DFT results

rev-vdW-DF2 predicts that Mo5 S12 (P622) has a V/N of 31.0 Å^3/atom.
r2SCAN predicts that Br8 Gd4 H3 Li1 (Pm) has a V/N of 23.5 Å^3/atom.
r2SCAN predicts that Au6AlSi (Pmn21) has a V/N of 17.7 Å^3/atom.
r²SCAN+rVV10 predicts that Rb2(NH2)Cl (R-3m) has a V/N of 21.6 Å^3/atom.